Computed values

| Formula | Space group | Case | Functional | Remark | Result |
|---|---|---|---|---|---|
| ferroelectric orthorhombic (Pca2_1) Hf0.5Zr0.5O2(111) sandwiched between short-circuited Rh(111) electrodes | - | 6 cation planes thick, ordered alloy, fcc Rh strained to fit the film, abrupt single-domain model, polarization counted from cubic fluorite, with 1/2 O added for each outermost cation at its top interface, polarized away from the top interface, at the interface that the polarization points away from | r2SCAN+rVV10 | not checked against measurements | number of contacts from film Zr to electrode Rh, normalized by interface area 11.0 per nm²; minimum Zr(film)–Rh(electrode) interatomic distance d_min 3.36 Å; mean interfacial bond length between film Zr and electrode Rh 3.59 Å |
| AlMe2(OiPr) adsorbed on amorphous Al2O3 with 7.2 F per nm² | - | coverage 0.90 per nm², intact | r2SCAN+rVV10 | not checked against measurements; one small patch, and a learned potential made the glass; counts from the monomer, though the vapour can be largely dimers; the surface is metastable, as it has a lower form; a bond of the surface opens | energy of adsorption, negative when adsorption is favorable -2.81 eV |
| cleavage of Si2Cl6* to 2 SiCl3* on Si-terminated Mo3Si(110) at 3.0 PF3 nm⁻² precoverage | - | 1.35 nm² cell | harmonic transition-state theory on optB88-vdW//rev-vdW-DF2 | the same calculation in rev-vdW-DF2 missed its lab check on clean surfaces' barriers; the layer rearranges into a higher form than its reference, and a lower one may exist; any barrier to entering the layer is left out; only an estimate, as no saddle converged; may be too fast, as any rise to the separated fragments isn't counted | log10(sr) at 300 °C, with sr the reactive sticking coefficient without blocking by the layer -3.4 |
| Si–O bond cleavage in the silicon oxynitride cluster model SiF3-OSi(NH2)3 by H3PO4 in aqueous solution | - | 3 further explicit waters, etchant at 1 mol/L, associative path | ωB97M-V/SMD//B3LYP-D4 | this method missed its lab check; the change with temperature is unreliable | Gibbs free energy of activation ΔG‡ at 80 °C for the greatest climb from the reactants or any previously reached minimum 26.5 kJ/mol; log10 of the Eyring rate constant per bond (s⁻¹) at 80 °C and 1 M etchant 8.9; Gibbs free energy of activation ΔG‡ at 160 °C for the greatest climb from the reactants or any previously reached minimum 34.8 kJ/mol; log10 of the Eyring rate constant per bond (s⁻¹) at 160 °C and 1 M etchant 8.8 |
| a 3-atom Zn cluster on monolayer WS2 | - | lowest form found, unreacted with the surface | r2SCAN+rVV10 | this method missed its lab check | −E_form per atom of the adsorbed cluster, relative to isolated adatoms (positive = stable) 0.26 eV; dissociation energy for loss of one atom as an isolated adatom 0.57 eV; E_form per atom (vs. bulk metal) 1.26 eV; cohesive energy per atom of the adsorbed cluster, including its bonding to the surface, vs. free atoms (positive = bound) 0.43 eV |
| reaction Mo((CH3)3CN)2Cl2* → Mo(CH3C(CH2)(CH3)N)((CH3)3CN)Cl2* + H* on Mo(110) precovered with 5.7 CH3 per nm² | - | 1.75 nm² cell | harmonic transition-state theory on r2SCAN+rVV10//rev-vdW-DF2 | the same calculation in rev-vdW-DF2 missed its lab check on clean surfaces' barriers; a ligand has nearly left the adsorbed molecule; may be too fast, as any rise to the separated fragments isn't counted | log10 of the forward rate coefficient in s⁻¹ at 200 °C 4.2; log10 of the forward rate coefficient in s⁻¹ at 300 °C 5.7; log10 of the forward rate coefficient in s⁻¹ at 400 °C 6.7 |
| α-cristobalite SiO2(101) surface with 4.9 single silanol groups per nm² | - | band of the antisymmetric C-H stretch of CH3 bonded to C (4 modes per cell) at the reacting site after the step O-SiMe3* + AlMe2(OiPr) → O-AlMe(OiPr)* + SiMe4 (earlier: SiMe3(NMe2) binds at O-H and loses NMe2 as HNMe2), 1.6 nm² cell | r2SCAN+rVV10 | such values missed their lab check in r2SCAN+rVV10; the product may have lower forms | intensity-weighted ⟨ν̃_harm⟩ 3098 cm-1; anharmonic vibrational frequency in the Morse approximation 2971 cm-1; harmonic freq. (deuterated, H → D) 2295 cm-1 |
| bare (0001)-oriented cobalt surface | - | ordered monolayer of the sulfonic acid C6H6O3S (R-SO3H → RSO3* + ½ H2, R = phenyl), 3.81 molecules per nm², 2 per cell | BEEF-vdW on rev-vdW-DF2 geometries | not checked against measurements | average reaction energy per adsorbate (uncoated surface and gas as reference, negative = favourable) -1.18 eV; work function of the unfunctionalized surface 5.14 eV |
| ZrF4(100) in the β phase | - | ligand transfer F* + GaCl3 → Cl* + GaFCl2, which hands Cl to a top Zr atom (originally bonded to 6 F), 1.54 nm² cell | rev-vdW-DF2//r2SCAN+rVV10 | r2SCAN+rVV10 missed its lab check on barriers; a higher saddle may lie on the way | ΔE‡ relative to the adsorbed state 0.48 eV; energy of the TS referenced to the separated reactants -0.45 eV; reverse barrier from the adsorbed products 0.06 eV; maximum energy climb along the path through desorption, from any state to a later one 1.55 eV |
| Re | P6_3/mmc, No. 194 | K on a lattice site (K_Re) | optB86b-vdW on r2SCAN geometries | not checked against measurements; may not be converged with the cell's size | heat of solution of K from bulk potassium 7.45 eV |
| Ga-Zn-O in the amorphous phase (Ga:Zn at. ratio 2:1) | - | O atom (bonded to 3 Ga; 2.92 Å from the defect) at interstitial H (charge -1; as a hydroxyl; nearest metals Ga at 2.5 Å, Ga at 2.7 Å, Ga at 3.1 Å, Ga at 3.3 Å and Ga at 3.3 Å) | r2SCAN meta-GGA | not checked against measurements; a learned potential made the glass; metals trap two of the electrons; includes a lasting rearrangement of the glass; without the cell's charged background, about 0.2 eV higher per unit of positive charge; with the core hole its sign may differ | initial-state ΔBE(O 1s) vs. the O mean in the defect-free film -0.25 eV; defect-induced initial-state shift in the O 1s binding energy of the same atom -0.23 eV |
| unsupported 8-cation-layer (101) slab cleaved from ferroelectric o-HfO2 (Pca21) | - | polar axis c, 1×2 cell, with 1 × (OH⁻ added on the positive face and H⁺ added on the negative face) per 73 Å² cell | r2SCAN+rVV10 | not checked against measurements; includes the effect of the field from its faces' net charge; the bare film is only metastable | H2O adsorption energy per pair of charges placed on the faces, relative to the clean slab (negative if exothermic) -4.085 eV |